Calculated properties

When ThNiSn (F-43m) is calculated with HSE06 with spin-orbit coupling, the HSE06+SOC band gap is 0.19 eV, the HSE06 spin splitting at the valence band maximum is 0.000 meV, the HSE06 k-linear spin-splitting coefficient at the VBM is 0.04 eV Å, the Rashba character of the spin texture around the valence band maximum in HSE06 is 0.00 %, the CB-edge spin splitting Δ<sub>c</sub> from HSE06 is 0.000 meV and the HSE06 VBM valley splitting is 0.000 meV.
We ran HSE06 with spin-orbit coupling on K<sub>6</sub>Na<sub>3</sub>Al<sub>3</sub>Sb<sub>2</sub>As<sub>4</sub> (Ibam) and found that its HSE06+SOC band gap is 1.72 eV, its HSE06 spin splitting at the valence band maximum is 0.000 meV, its HSE06 k-linear spin-splitting coefficient at the VBM is 0.00 eV Å, its Rashba character of the spin texture around the valence band maximum in HSE06 is 0.00 %, its CB-edge spin splitting Δ<sub>c</sub> from HSE06 is 0.000 meV and its linear spin-splitting coefficient at the conduction band minimum (HSE06) is 0.00 eV Å.
We ran HSE06 with spin-orbit coupling on In2ThI6 (P21/c) and found that its HSE06+SOC band gap is 2.83 eV, its HSE06 spin splitting at the valence band maximum is 0.000 meV, its HSE06 k-linear spin-splitting coefficient at the VBM is 0.00 eV Å, its Rashba character of the spin texture around the valence band maximum in HSE06 is 0.00 %, its CB-edge spin splitting Δ<sub>c</sub> from HSE06 is 0.000 meV and its linear spin-splitting coefficient at the conduction band minimum (HSE06) is 0.00 eV Å.
We ran HSE06 with spin-orbit coupling on CuInZrSe<sub>2</sub>S (Cmcm) and found that its HSE06+SOC band gap is 0.58 eV, its HSE06 spin splitting at the valence band maximum is 0.000 meV, its HSE06 k-linear spin-splitting coefficient at the VBM is 0.00 eV Å, its Rashba character of the spin texture around the valence band maximum in HSE06 is 0.00 %, its CB-edge spin splitting Δ<sub>c</sub> from HSE06 is 0.000 meV and its linear spin-splitting coefficient at the conduction band minimum (HSE06) is 0.00 eV Å.
When CdSiTe<sub>3</sub> (P4<sub>2</sub>/mnm) is calculated with HSE06 with spin-orbit coupling, the HSE06+SOC band gap is 1.68 eV, the HSE06 spin splitting at the valence band maximum is 0.000 meV, the HSE06 k-linear spin-splitting coefficient at the VBM is 0.00 eV Å, the Rashba character of the spin texture around the valence band maximum in HSE06 is 0.00 %, the CB-edge spin splitting Δ<sub>c</sub> from HSE06 is 0.000 meV and the linear spin-splitting coefficient at the conduction band minimum (HSE06) is 0.00 eV Å.
When sulvanite Cu3NbS4 (P-43m) is calculated with HSE06 with spin-orbit coupling, the HSE06+SOC band gap is 2.60 eV, the split-off energy Δ<sub>0</sub> at the valence-band maximum in HSE06 is 0.036 eV, the HSE06 spin splitting at the valence band maximum is 0.000 meV, the HSE06 k-linear spin-splitting coefficient at the VBM is 0.00 eV Å, the Rashba character of the spin texture around the valence band maximum in HSE06 is 0.00 % and the CB-edge spin splitting Δ<sub>c</sub> from HSE06 is 0.000 meV.
When Li<sub>2</sub>BeSiSe<sub>4</sub> (I-4) is calculated with HSE06 with spin-orbit coupling, the HSE06+SOC band gap is 3.49 eV, the HSE06 spin splitting at the valence band maximum is 6 meV, the HSE06 k-linear spin-splitting coefficient at the VBM is 0.20 eV Å, the Rashba character of the spin texture around the valence band maximum in HSE06 is 0.00 %, the uniaxial share of the spin texture around the valence band maximum, calculated with HSE06 is 50 % and the HSE06-calculated overall uniaxial share of spin polarisation at the valence band edge is 50 %.
We ran HSE06 with spin-orbit coupling on RbKAgSeCl (Cmc2<sub>1</sub>) and found that its HSE06+SOC band gap is 1.39 eV, its HSE06 spin splitting at the valence band maximum is 0.000 meV, its HSE06 k-linear spin-splitting coefficient at the VBM is 0.10 eV Å, its Rashba character of the spin texture around the valence band maximum in HSE06 is 48 %, its uniaxial share of the spin texture around the valence band maximum, calculated with HSE06 is 100 % and its HSE06-calculated overall uniaxial share of spin polarisation at the valence band edge is 100 %.